Calculations on NaLi5ZnGa2 (Cm) with PET-OMat-S (machine-learned potential) (remark: doubtful) yield a shear modulus (Hill average) of 8.44 GPa, a Young's modulus (Hill average) of 22.54 GPa, a highest zone-centre vibration of the computed cell of 345.0 cm⁻¹, an energy of mixing from Na6ZnGa2 and Li6ZnGa2 in the C2/m structure of 9.821 meV/atom, a Poisson's ratio (Hill average) of 0.336 and a longitudinal speed of sound in a polycrystal of 3.679 km/s.

Calculations on CdAl$_{2}$O$_{4}$ (cadmium aluminum oxide) (Cmcm) with SevenNet-0 (machine-learned potential) yield a bulk modulus of 182 GPa.

Calculations on a sheet of BN (P-6m2) (3 layers) with non-SCC DFTB+LJ (tight binding) yield a mean electron mass of 0.53 m_e.

With r²SCAN, we obtain for CaMg3F8 (Pm-3m) (remark: doubtful: it includes the strain energy of another functional's geometry) an energy of mixing from CaF2 and MgF2 in the Fm-3m structure of 41.33 meV/atom.

With RPBE, we obtain for a NbCu(11$\bar{2}$0) slab (P6$_{3}$/mmc) (d$_{slab}$ = 8.0 Å) a density of states within about 0.2 eV of the Fermi level of 0.741 states/eV per atom.

Calculations on ZnCdV2O7 (C2) with HSEsol (remark: doubtful: it includes the strain energy of another functional's geometry) yield an energy of mixing from Cd2V2O7 and Zn2V2O7 in the C2/m structure of 7.326 meV/atom.

Calculations on a Sc$_{3}$InAlN$_{5}$(110) slab (I4mm) (d$_{slab}$ = 6.7 Å) with PBEsol yield a theoretical smallest direct gap of 0.958 eV.

Calculations on a neutral Zr interstitial in Hf2ZrSe6 (R-3) (36-atom cell) with PBE+D3(BJ) yield a largest shift of a host atom of 0.121 Å.

Calculations on Ti$_{3}$Nb$_{3}$Al$_{2}$C$_{4}$ (P$\bar{3}$m1) with LDA yield a density of states within about 0.4 eV of the Fermi level of 0.323 states/eV per atom.

With PBE, we obtain for a neutral Al antisite on the Sb site in In$_{2}$AlSbAs$_{2}$ (I$\bar{4}$m2) (-3% biaxial epitaxial strain on (001) (ordered-phase indexing), 30-atom simulation cell) a mean outward shift of the defect site's first shell of neighbours of -0.133 Å and a largest shift of a host atom of 0.222 Å.

With PBEsol+D3(BJ), we obtain for Na2Bi2Se3S (Imm2) (remark: doubtful: it includes the strain energy of another functional's geometry) an energy of formation of -0.75 eV/atom.

With PBEsol, we obtain for GeSiCSn (Pmn2$_{1}$) a lattice constant a of 3.731 Å, a lattice constant b of 7.408 Å and a lattice constant c of 5.275 Å.